Simulation summary

| Formula | Case | Theory | Remark | ΔVm (> 0 if the migration barrier rises under compression) [Å^3] | Rate of change of the diffusion barrier with equibiaxial tensile strain in the (001) plane [meV/%] | Slope of the hopping barrier versus tensile strain for uniaxial loading along [100] [meV/%] |
|---|---|---|---|---|---|---|
| ferroelectric orthorhombic hafnia | H hopping between interstitial positions, path: the lowest for long-range travel along one line, charge +1 | DD-r2SCAN | a rival form or path lies close; not checked against measurements | 0.4 | -46 | -15 |